Formula  Case  Functional  Remark  Result
clean (0001) surface of ruthenium  tricarbonyl(trimethylenemethane)ruthenium adsorbed on a full inhibitor layer of CF3C2H4SH (bound by CF3C2H4SH → C3H4SF3* + ½ H2; 5.7 per nm²), 1.57 nm² surface unit cell  r2SCAN+rVV10  not checked against measurements  molecular ΔE_ads (negative for binding) -0.31 eV
clean TiN(100)  reaction Mn(iPr-amd)2 → Mn(iPr-amd)* + iPr-amd* (Mn(iPr-amd)2 = bis(N,N'-diisopropylacetamidinato)manganese) at a full inhibitor layer of aniline (bound by aniline → C6H6N* + ½ H2; 4.5 per nm²), less one molecule per cell,, 1.78 nm² surface unit cell  r2SCAN+rVV10  not checked against measurements; a surface atom is drawn up, over an unknown barrier; the top may be a constrained point on the way into the layer  apparent activation energy relative to the separated reactants 3.60 eV; increase in TS energy caused by the inhibitor, relative to the uninhibited surface, each at its best site 5.08 eV